formula & symmetry & method & proportion of the positive part of the thermal expansion coefficient α at 300 K cancelled by phonons with Grüneisen parameter γ < 0, from r2SCAN with a Hubbard U correction [%] & α_V/3 (r2SCAN+U, full QHA, 300 K) [ppm/°C] & r2SCAN+U linear expansion coefficient α_L along the direction of greatest thermal expansion at 300 K [ppm/°C] & lowest linear thermal expansivity α_L in any direction at 300 K computed with r2SCAN+U [ppm/°C] & r2SCAN+U linear CTE along the least expanding axis at 300 K [ppm/°C] \\
\hline
CdNiF6 & R-3 & r2SCAN+U & 6 & 18.8 & 23.8 & 2.0 & 2.0 \\